{"formula": "(110) Fe5Co3Pt2 surface", "sg": "P4/mmm, no. 123", "case": "7.7 Å thick film", "xc": "HISS", "magnetic moment [μB per atom]": 2.24}
{"formula": "(11-20) TiVN surface", "sg": "P3m1, no. 156", "case": "8.7 Å thick film", "xc": "DFT-r2SCAN", "magnetic moment [μB per atom]": 0.22}